Computed values

Task: estimate the DD-PBE0 on HSE06 geometries result for Ir in an interstitial position in GaN (gallium nitride) (charge 0, spin 1/2, about Cs symmetry, nucleus: Ir with 3 N at 1.99 to 2.44 Å and 5 Ga at 2.21 to 2.58 Å, part of the defect and with the most spin) (remark: transition-metal guests' couplings missed their lab check; much of the isotropic part may be the PAW potential's error; the PAW potential made test molecules' isotropic parts too large; the orbital term is left out, and may be large; the isotropic part lacks core polarization).
Answer: ¹⁹³Ir isotropic hyperfine coupling constant A_iso -57.5 MHz

Q: What does DD-PBE0 on HSE06 geometries give for Ir on the Sn site in rutile SnO₂ (P4₂/mnm) (charge +2, spin 1/2, about D2h symmetry, nucleus: Ir with 6 O at 1.87 to 1.95 Å, part of the defect and with the most spin) (remark: transition-metal guests' couplings missed their lab check; much of the isotropic part may be the PAW potential's error; the PAW potential made test molecules' isotropic parts too large; the orbital term is left out, and may be large; the isotropic part lacks core polarization)?
A: The ¹⁹³Ir isotropic hyperfine coupling constant A_iso is -92.6 MHz.